Computed values

formula & symmetry & system & method & remark & result \\
\hline
ZrSiO4 & I41/amd & vacancy of O, net spin 1 μB at charge -1 and 0 μB at charge -2, in a metastable form at charge -1 & DFT (r2SCAN) & the spin is unsure; a lower electronic state was found; from an extrapolated curve; such values missed their lab check & E_rel (q = -2, from the q = -1 geometry) 0.75 eV; Huang–Rhys factor S for relaxation in charge state -2 from the geometry of charge state -1 19 \\
clean 4H-SiC(11-20) surface & - & C atom (bonded to H and 2 C, and to Si of the surface) of intact adsorbed acetylacetone (enol), adsorbate coverage of 0.93 per nm² & r2SCAN ΔSCF on r2SCAN+rVV10 geometries & at best metastable, as a reacted form is lower & C 1s BE (vs. E_vac of the adsorbate-free surface, one-point calibration to experiment) 289.03 eV; carbon 1s core-electron binding energy shift (ΔCEBE) from the same level in the substrate 1.22 eV; initial-state contribution to the substrate-referenced carbon 1s binding-energy shift 0.59 eV; final-state (screening) contribution to the C 1s binding energy shift from the substrate line 0.63 eV \\
clean (111) surface of iridium & - & band of the antisymmetric C-H stretch of CH3 bonded to Si (4 modes per cell) at the reacting site after the step SiMe3* → SiMe2* + Me* (earlier: SiMe3(NMe2) dissociates at its bond to NMe2), 1.0 nm² surface cell & DFT (PBEsol) & the product may have lower forms & d_avg of the bonds involved in the stretching mode 1.106 Å \\
gaseous pyrrolidine & - & N atom (bonded to H and 2 C), free molecule & CCSD(T) with a fixed core hole on r2SCAN+rVV10 geometries & - & N 1s XPS peak shift in binding energy, referenced to N with 3 bonded H neighbours in NH3 vapour -0.92 eV \\
clean cubic TaN(100) in a distorted geometry & - & C atom (bonded to N and 2 C; one of 2 alike) of intact adsorbed benzotriazole, adsorbate coverage of 0.65 per nm² & PBEsol ΔSCF on r2SCAN+rVV10 geometries & not checked against measurements; the thin slab distorts; the surface is metastable, as it has a lower form; the slab is probably too thin, so it may be 0.4 eV off & core-level C 1s binding-energy shift (relative to C bonded to N and 2 C in gaseous benzotriazole, a mean over 2 such atoms, after adding the adsorbate-free surface's work function) -2.27 eV \\
beta-silicon nitride & - & H in an interstitial position adjacent to O replacing N, 3-fold Si-coordinated N site, mean distance 1.73 Å, total magnetic moment 1 μB for q = -1 and 0 μB for q = -2, metastable configuration for q = -2 & DFT (r2SCAN) & one charge is never the lowest (negative U); the pair isn't bound at some charges; from an extrapolated curve; such values missed their lab check & E_rel (q = -2, from the q = -1 geometry) 1.55 eV; Huang–Rhys factor S for relaxation in charge state -2 from the geometry of charge state -1 27 \\
SiI2OC(CH3)(CHC(CH3)(O))* → acac* + SiI2* over NiSi(010), Ni/Si termination, axes b < a < c & - & acac: acetylacetonate & optB88-vdW//rev-vdW-DF2 & the same calculation in rev-vdW-DF2 missed its lab check; the saddle has no imaginary mode on a rigid slab; the barrier may be too low, as DFT didn't follow the whole path & transition-state energy relative to the adsorbed reactant 0.88 eV \\
monoclinic zirconium dioxide & - & O vacancy adjacent to Ga replacing Zr, charge -2, spin 1/2, on the O site with 3 Zr at a mean 2.09 Å, about C1 symmetry, nucleus: O with 4 Zr at 2.14 to 2.28 Å, 2.21 Å from the atom with the most spin & PBEsol on HSE06 geometries & - & ¹⁷O isotropic hyperfine coupling constant 0.95 MHz; ¹⁷O anisotropic HFCC A_aniso (A∥ = A_iso + 2A_aniso) -5.30 MHz; ¹⁷O quadrupolar coupling constant CQ -0.39 MHz; spin density integrated over the atom's Voronoi cell 0.061 electrons \\
single Ir adatom on monolayer MoSe2 & - & - & rev-vdW-DF2 & the same calculation in r2SCAN+rVV10 missed its lab check on barriers & Ea for hopping along the fast-diffusion direction 1.121 eV \\
the product complex of the gas-phase ligand exchange WBr5 + AlH(CH3)2 → WHBr4 + Al(CH3)2Br & - & doublet & ωB97X-D3(BJ) & - & scissile W–Br bond distance 2.62 Å; Mayer bond order of the reaction's scissile W–Br bond 0.63; scissile Al–H bond distance 3.25 Å; Mayer bond order of the reaction's scissile Al–H bond 0.00; tungsten–hydrogen distance for the bond that the reaction forms 1.69 Å; Mayer bond order (MBO) of the W–H bond created during the reaction 0.91 \\
amorphous SiO2 with 4.1 OH per nm² & - & band of the Hf-N stretch of N bonded to two C and Hf (mixed with the N-C stretch of CH3 bonded to N; the lower in wavenumber of 2 such; one mode per cell) at the reacting site before the step O-H* + (O)2Hf(NEtMe)2* → (O)3Hf(NEtMe)* + HNEtMe (earlier: Hf(NEtMe)4 binds at O-H and loses NEtMe as HNEtMe, then the grafted group loses NEtMe as HNEtMe to another O-H), 1.5 nm² cell & DFT (PBEsol) & one small patch, and a learned potential made the glass & d_avg of the bonds involved in the stretching mode 2.020 Å \\
Na/Y co-doped zinc-blende ZnO (8.33% Na and 8.33% Y, as fractions of cation sites) & - & fully relaxed, single Zn40Na4Y4O48 SQS & DFT-LDA & not checked against measurements & cell length a 4.569 Å \\